Calculated properties

r2SCAN meta-GGA predicts that a Zn atom (bonded to 4 O; 3.35 Å from the defect) at an O vacancy (charge 0; the missing O was bonded to 3 In and 1 Ga; nearest metals In at 2.2 Å, Ga at 2.2 Å, In at 2.4 Å, In at 2.8 Å and In at 3.0 Å) in low-density amorphous structure of InGaZnO4 at 5.53 grams per cubic centimetre (remark: such values missed their lab check; a learned potential made the glass) has a quadrupole coupling C_Q of ⁶⁷Zn of 22.1 MHz and a field-gradient asymmetry η of 0.48.